DFT results

With harmonic transition-state theory on RPBE//rev-vdW-DF2, we obtain for the reaction Ru(C6H6)(chd)* + O* → Ru(cyclo[CH2CHCHCHCHCH])(C6H6)* + OH* on Ru(0001) precovered with 5.0 O per nm² (1.59 nm² cell, chd: 1,3-cyclohexadiene) (remark: may be too fast, as any rise to the separated fragments isn't counted) a log10 k_fwd (s⁻¹ per site, unit coverages) at 200 °C of 4.7, a log10 k_fwd (s⁻¹ per site, unit coverages) at 300 °C of 6.2 and a log10 k_fwd (s⁻¹ per site, unit coverages) at 400 °C of 7.3.